Calculated properties

Formula, Space group, System, Method, Remark, Result, lab value
CuHg2InS4, "Cm, no. 8", "biaxial ε∥ = -1.2%, (100) plane", PBEsol, -, E_strain 2.252 meV/atom; half-trace of the in-plane stress tensor (compression negative) -1.224 GPa, -
copper aluminate (CuAl2O4), "Fd-3m, no. 227", -, PBEsol+DMFT, -, largest long-lived d-shell local moment in the paramagnetic state 0.946 Bohr magnetons; maximum instantaneous local moment of a d shell 0.975 Bohr magnetons, -
L10 NiMn, "P4/mmm, no. 123", with the lattice vectors of RuMn, PBEsol, -, mean NN distance 2.574 Å; mean bond length between the Ni site and its 12 nearest neighbours 2.586 Å, -
PtTa2S2Se4, "P3m1, no. 156", -, optB88-vdW, -, D(E) averaged from about 0.2 eV below to about 0.2 eV above EF 0.737 states/eV per atom, -
VSn2PtS8, P2/m, -2.4% uniaxial strain along [100], vdW-DF-cx, -, D(E) averaged from about 0.4 eV below to about 0.4 eV above EF 0.306 states/eV per atom; spin polarization near the Fermi level 57.80 %; highest spin magnetic moment among all atomic sites 1.178 Bohr magnetons, -
carbon (C), "R-3m, no. 166", [1-100]–[11-20] shear strain: +2.4%, LDA, -, calculated electronic band gap 0.00 eV, unstrained C (phase not stated): band gap 5.4 eV
thiourea phase V (CH4N2S), -, -, LDA, -, calculated minimum direct energy gap 3.286 eV, -
RbPbBi, "P63mc, no. 186", "biaxial ε∥ = +1%, (11-20) plane", PET-OMAD-S (machine-learned potential), -, V/N 41.9 Å³/atom, -
C2H7N3O2, "P-1, no. 2", pressure: 2 GPa, PET-OMAD-S+D3(BJ) (machine-learned potential), without LO-TO splitting, highest phonon wavenumber at q = 0 (without LO–TO splitting) 3131 cm-1, -
Fe3Co2Al3, "R3m, no. 160", pressure: 3 GPa, PET-OMat-S (machine-learned potential), -, V/N 11.3 Å³/atom, -
CaCu2GeS4, "I-42m, no. 121", -, r2SCAN, -, absorption edge at α = 10 μm⁻¹ 2.276 eV; reflectance R at λ = 589 nm 27.58 %; real refractive index (589 nm) 3.203; real refractive index (193 nm) 2.205; extinction coefficient k at 193 nm 1.329, -
NbCo3Zn2, "P4/mmm, no. 123", -, PET-OMat-S (machine-learned potential), -, bulk elastic modulus 159 GPa, -
Pb3Sn2HgS6, C2/m, -, r2SCAN, -, formation enthalpy -0.49 eV per atom, -
Hf3Ti2In3, "Immm, no. 71", [001]–[100] shear strain: +2.4%, optB88-vdW, -, calculated electronic band gap 0.00 eV, -
NaAu3ZrTe4, P-42m, -3.6% biaxial strain in the (100) plane, PBEsol, -, calculated electronic band gap 0.71 eV, -
HfNb2Ga4, "Immm, no. 71", -, PBEsol, -, V/N 16.5 Å³/atom, -